| compound | symmetry | case | method | remark | result |
|---|---|---|---|---|---|
| K3TaSeTe3 | R3m | Bi substituting for Te, 1 in 12 | DFT (LDA) | doubtful: the moment doesn't fit the electron count, so bands are partly filled on this k-mesh | net spin moment of the cell 0.875 μB; largest spin moment on one atom 0.483 μB |
| In4AgCu3Zr2Hf2Mg4 | No. 35 | - | DFT (PBEsol) | doubtful | density of states within about 0.4 eV of the Fermi level 0.477 states/eV per atom |